DFT results

When Ir(100) with adsorbed CCCH2CH2CH(O)CO is calculated with r²SCAN+rVV10//rev-vdW-DF2 (remark: the same calculation in rev-vdW-DF2 missed its lab check), the formation energy (gas-phase references: CH4, H2O, H2) is 6.11 eV.